Cs2Cd5SnSe8 [C2/c]; r²SCAN+rVV10; bulk modulus 31 GPa
Fe5Te4 [P4mm]; r²SCAN; bulk modulus 35 GPa
LiDy2NbO6 [R3]; r²SCAN; bulk modulus 60 GPa
LaGaN2 [P2_12_12_1]; r²SCAN; bulk modulus 138 GPa
Ti6Si2C [P-62m]; r²SCAN; bulk modulus 169 GPa
ordered Zr0.75Ti0.25Ta4N6 [C2/m]; r²SCAN; bulk modulus 297 GPa
Ti2Ta2O9 [C2/m]; r²SCAN; bulk modulus 129 GPa
cubic Li3Bi [Fm-3m]; r²SCAN+rVV10; bulk modulus 31 GPa